{"formula": "C diffusion along the Σ11 (113)[1-10] symmetric tilt grain boundary in fcc Ag", "xc": "RPBE", "remark": "the same calculation in r2SCAN missed its lab check", "C_i migration barrier, [1-10] direction [eV]": 0.60, "C_i migration barrier, [33-2] direction [eV]": 0.78}
{"formula": "C diffusing along the (10-13)[1-210] STGB of hcp Ru", "xc": "DFT-r2SCAN", "remark": "this method missed its lab check", "C_i migration barrier, [1-210] direction [eV]": 1.60, "C_i migration barrier, [30-3-2] direction [eV]": 2.55}